compound  space group  case  functional  density of states within about 0.2 eV of the Fermi energy [states/eV per atom]
Mg-Pd-Au-Zn compound MgPdAuZn  F4̄3m  (1 1 0) surface, 8.8 Å thin film  PBEsol  0.353